formula	symmetry	case	method	remark	result
SrAu2SnSe4	I222	Au vacancy	DD-RSH-CAM	-	(-1/0) level relative to the valence band maximum 0.04 eV; (-1/0) level's depth below the conduction band minimum 1.52 eV
SrLaMgTaO6	Pc, monoclinic	nitrogen replacing oxygen (N_O), site 2a at 0.5 0.03 0.71	r2SCAN with HSE06 band edges	further charges may be stable	(+2/+3) level relative to the valence band maximum 1.08 eV; (+2/+3) level's depth below the conduction band minimum 4.72 eV; (0/+2) level relative to the valence band maximum 1.71 eV; (0/+2) level's depth below the conduction band minimum 4.09 eV; (-1/0) level relative to the valence band maximum 2.09 eV; (-1/0) level's depth below the conduction band minimum 3.71 eV